First-principles data

r2SCAN meta-GGA run on Cu2MgSiSe2S2 (space group C2) finished: average ħω_LO = 41 meV
r2SCAN meta-GGA run on GaInSr2S5 (space group Cmc21) finished: average ħω_LO = 29 meV
r2SCAN+rVV10 and r2SCAN run on matlockite-type calcium hydride bromide finished: average ħω_LO = 46 meV
r2SCAN+rVV10 and r2SCAN run on MoTeSe (space group R3m) finished: average ħω_LO = 28 meV
r2SCAN meta-GGA run on ZnNd2BaO5 (space group I4/mcm) finished: average ħω_LO = 57 meV
r2SCAN meta-GGA run on In2Cu2SiS6 (space group Cc) finished: average ħω_LO = 24 meV
r2SCAN meta-GGA run on SrHBr (strontium hydride bromide) (space group P4/nmm) finished: average ħω_LO = 39 meV
r2SCAN meta-GGA run on CdSbS2Br (space group C2/m) finished: average ħω_LO = 23 meV
r2SCAN+rVV10 and r2SCAN run on InGa2Sb3 (space group Cc) finished: average ħω_LO = 26 meV
r2SCAN+rVV10 and r2SCAN run on Hg2O4N (space group P21/c) finished: average ħω_LO = 26 meV
r2SCAN meta-GGA run on Er2O2Se (erbium oxyselenide) (space group P-3m1) finished: average ħω_LO = 51 meV
r2SCAN meta-GGA run on AlTaO4 (space group I41md) finished: average ħω_LO = 83 meV
r2SCAN meta-GGA run on Ag3PSe4 (space group Pmn21) finished: average ħω_LO = 16 meV
r2SCAN+rVV10 and r2SCAN run on SnPtS4 (space group P2/m) finished: average ħω_LO = 28 meV
r2SCAN meta-GGA run on half-Heusler SnPdHf finished: average ħω_LO = 24 meV
r2SCAN meta-GGA run on LaCu3S3 (space group P-31m) finished: average ħω_LO = 31 meV